Computed values

## TaSbV$_{2}$O$_{10}$ (Amm2)
GGA-PBEsol results
hole mass (harmonic mean over directions): 1.843 m_e

## LiNaS (P4/nmm)
GGA-PBEsol results
remark: doubtful
hole mass (harmonic mean over directions): 0.752 m_e